DFT results

FeGa2Se4 (P-3m1) was studied in Boltzmann equation in r2SCAN+rVV10 (remark: without scattering by spins), where its ratio of the lattice thermal conductivity in r2SCAN with dispersion forces at 300 K in the best direction to that in the worst equals 5.33, its lattice thermal conductivity in its worst direction at 300 K by the Boltzmann equation in r2SCAN equals 0.93 W/(m K) and its mean lattice thermal conductivity at 300 K by the Boltzmann equation in r2SCAN equals 3.63 W/(m K).
Within Boltzmann equation in r2SCAN+rVV10, CdBeGe₂As₄ (I4̄2m, #121) (remark: without scattering by electrons) is found to have a ratio of the lattice thermal conductivity in r2SCAN with dispersion forces at 300 K in the best direction to that in the worst of 1.39, a lattice thermal conductivity in r2SCAN with dispersion forces at 300 K in the worst direction of 12.64 W/(m K) and a mean lattice thermal conductivity at 300 K by the Boltzmann equation in r2SCAN of 15.91 W/(m K).
Within Boltzmann equation in r2SCAN+rVV10, AgCu2AsTe4 (I-42m) (remark: without scattering by electrons) is found to have a ratio of the lattice thermal conductivity in r2SCAN with dispersion forces at 300 K in the best direction to that in the worst of 1.42, a lattice thermal conductivity in r2SCAN with dispersion forces at 300 K in the worst direction of 1.95 W/(m K) and a mean lattice thermal conductivity at 300 K by the Boltzmann equation in r2SCAN of 2.50 W/(m K).
CrSiSe₃ (R3̄, #148) was studied in Boltzmann equation in r2SCAN+rVV10 (remark: without scattering by spins), where its ratio of the lattice thermal conductivity in r2SCAN with dispersion forces at 300 K in the best direction to that in the worst equals 11.8, its lattice thermal conductivity in its worst direction at 300 K by the Boltzmann equation in r2SCAN equals 2.15 W/(m K) and its mean lattice thermal conductivity at 300 K by the Boltzmann equation in r2SCAN equals 17.68 W/(m K).
AlCu₂S₃ (Cc, #9) was studied in Boltzmann equation in r2SCAN+rVV10 (remark: without scattering by electrons; metallic, and in good metals electrons carry most of the heat; the lattice part leaves out scattering by electrons, so may be too high), where its ratio of the lattice thermal conductivity in r2SCAN with dispersion forces at 300 K in the best direction to that in the worst equals 1.18, its lattice thermal conductivity in r2SCAN with dispersion forces at 300 K in the worst direction equals 10.34 W/(m K) and its mean lattice thermal conductivity at 300 K by the Boltzmann equation in r2SCAN equals 11.21 W/(m K).
Within Boltzmann equation in r2SCAN+rVV10, GeSiTe₃ (P3̄1m, #162) (remark: without scattering by electrons; metallic, and in good metals electrons carry most of the heat; the lattice part leaves out scattering by electrons, so may be too high) is found to have a ratio of the lattice thermal conductivity in r2SCAN with dispersion forces at 300 K in the best direction to that in the worst of 2.87 and a lattice thermal conductivity in r2SCAN with dispersion forces at 300 K in the worst direction of 1.03 W/(m K).